neutral W atom interacting with a neutral Pt atom in vacuum, pair energy minus the sum of the isolated-atom energies, lowest state found by scalar-relativistic LDA (remark: not checked against measurements) -> pair potential V(r) at r = 1 Å 292.8 eV
neutral Tc atom interacting with a neutral Hg atom in vacuum, pair energy minus the sum of the isolated-atom energies, lowest state found by scalar-relativistic LDA (remark: not checked against measurements) -> pair potential V(r) at r = 0.9 Å 436.9 eV, pair potential V(r) at r = 1 Å 270.0 eV, pair potential V(r) at r = 1.1 Å 170.9 eV, pair potential V(r) at r = 1.2 Å 110.4 eV, pair potential V(r) at r = 1.3 Å 72.30 eV, pair potential V(r) at r = 1.4 Å 47.81 eV
neutral C atom interacting with a neutral Co atom in vacuum, pair energy minus the sum of the isolated-atom energies, lowest state found by scalar-relativistic MP2 (remark: not checked against measurements) -> pair potential V(r) at r = 0.1 Å 11470.1 eV, pair potential V(r) at r = 0.125 Å 7985.7 eV, pair potential V(r) at r = 0.15 Å 5808.0 eV, pair potential V(r) at r = 0.2 Å 3312.5 eV, pair potential V(r) at r = 0.25 Å 2033.6 eV, pair potential V(r) at r = 0.3 Å 1330.5 eV
neutral He atom interacting with a neutral W atom in vacuum, pair energy minus the sum of the isolated-atom energies, lowest state found by scalar-relativistic MP2 (remark: not checked against measurements; lacks spin-orbit coupling, which matters here) -> pair potential V(r) at r = 1.2 Å 8.435 eV, pair potential V(r) at r = 1.3 Å 5.502 eV, pair potential V(r) at r = 1.4 Å 3.705 eV, pair potential V(r) at r = 1.5 Å 2.627 eV, pair potential V(r) at r = 1.6 Å 1.948 eV, pair potential V(r) at r = 1.8 Å 1.047 eV
an isolated pair of neutral Ga and Se atoms, lowest electronic state found, relative to the separate atoms by scalar-relativistic CCSD(T) (remark: not checked against measurements) -> pair potential V(r) at r = 0.25 Å 10695.6 eV, pair potential V(r) at r = 0.6 Å 936.8 eV, pair potential V(r) at r = 0.7 Å 543.7 eV, pair potential V(r) at r = 0.8 Å 304.2 eV, pair potential V(r) at r = 0.9 Å 177.5 eV, pair potential V(r) at r = 1 Å 107.9 eV
neutral Cs atom interacting with a neutral Hf atom in vacuum, pair energy minus the sum of the isolated-atom energies, lowest state found by scalar-relativistic CCSD(T) (remark: not checked against measurements; lacks spin-orbit coupling, which matters here; less sure, as one determinant describes the pair poorly) -> pair potential V(r) at r = 2.2 Å 3.725 eV
neutral Fe atom interacting with a neutral Lu atom in vacuum, pair energy minus the sum of the isolated-atom energies, lowest state found by scalar-relativistic LDA (remark: not checked against measurements) -> pair potential V(r) at r = 0.7 Å 645.5 eV, pair potential V(r) at r = 0.8 Å 353.6 eV, pair potential V(r) at r = 0.9 Å 198.1 eV, pair potential V(r) at r = 1 Å 113.2 eV, pair potential V(r) at r = 1.1 Å 64.69 eV, pair potential V(r) at r = 1.2 Å 36.00 eV
an isolated pair of neutral Rh and W atoms, lowest electronic state found, relative to the separate atoms by scalar-relativistic LDA (remark: not checked against measurements) -> pair potential V(r) at r = 0.9 Å 376.3 eV, pair potential V(r) at r = 1 Å 222.5 eV
an isolated pair of neutral Li and Zn atoms, lowest electronic state found, relative to the separate atoms by scalar-relativistic ωB97M-V (remark: not checked against measurements) -> pair potential V(r) at r = 0.3 Å 750.5 eV, pair potential V(r) at r = 0.35 Å 513.2 eV, pair potential V(r) at r = 0.4 Å 366.9 eV, pair potential V(r) at r = 0.45 Å 271.5 eV, pair potential V(r) at r = 0.5 Å 205.5 eV, pair potential V(r) at r = 0.6 Å 121.0 eV
isolated neutral Ar–Ar atom pair, pair energy minus the sum of the isolated-atom energies, lowest state found by scalar-relativistic ωB97M-V (remark: the same calculation in r2SCAN missed its lab check on noble gases' repulsion below 80 eV) -> pair potential V(r) at r = 0.45 Å 1033.8 eV, pair potential V(r) at r = 0.5 Å 783.6 eV, pair potential V(r) at r = 0.6 Å 484.5 eV, pair potential V(r) at r = 0.7 Å 323.1 eV, pair potential V(r) at r = 0.8 Å 216.9 eV, pair potential V(r) at r = 0.9 Å 143.7 eV
neutral V atom interacting with a neutral Co atom in vacuum, pair energy minus the sum of the isolated-atom energies, lowest state found by scalar-relativistic ωB97M-V (remark: not checked against measurements) -> pair potential V(r) at r = 0.5 Å 1077.9 eV, pair potential V(r) at r = 0.6 Å 541.4 eV, pair potential V(r) at r = 0.7 Å 289.6 eV, pair potential V(r) at r = 0.8 Å 164.1 eV, pair potential V(r) at r = 0.9 Å 95.42 eV, pair potential V(r) at r = 1 Å 55.08 eV
neutral Ti atom interacting with a neutral In atom in vacuum, pair energy minus the sum of the isolated-atom energies, lowest state found by scalar-relativistic LDA (remark: not checked against measurements) -> pair potential V(r) at r = 2 Å 0.767 eV, pair potential V(r) at r = 2.2 Å -1.122 eV, pair potential V(r) at r = 2.4 Å -1.915 eV